Computed values

r2SCAN on r2SCAN+rVV10 geometries predicts that an F atom (in F5Mo; bonded to Mo, and to Hf of the surface; one of 2 alike) of reacted MoF6 (split into F5Mo (on Hf and O) and F (on Hf)) on pristine monoclinic HfO₂(1̄11) (adsorbate coverage of 0.76 per nm²) (remark: other products may be lower) has a Bader charge of F (ground state) of -0.68 e, a Bader charge of F (with the core hole, counting its charge) of 0.00 e, an adsorbate's gain of Bader electrons with the core hole (which overstates the charge transfer) of 0.25 and a range of the initial-state F 1s shifts over the like atoms (highest less lowest) of 0.31 eV. r2SCAN on r2SCAN+rVV10 geometries gives an F atom (in F5W; bonded to W; one of 5 alike) of reacted WF6 (split into F5W (on O) and F (on Si)) on amorphous SiO2 with 4.1 OH per nm² (coverage 0.69 per nm²) (remark: one small patch, and a learned potential made the glass; the surface is metastable, as it has a lower form; other products may be lower) a Bader charge of F (ground state) of -0.58 e and a range of the initial-state F 1s shifts over the like atoms (highest less lowest) of 0.46 eV. r2SCAN gives a complex of hydrogen at an interstitial site and oxygen incorporated on the fluorine sublattice (Hᵢ–O_F) in α-calcium fluoride (net charge 0 e) a Bader charge of F (one atom 4.6 Å from the defect's centre) of -0.84 e.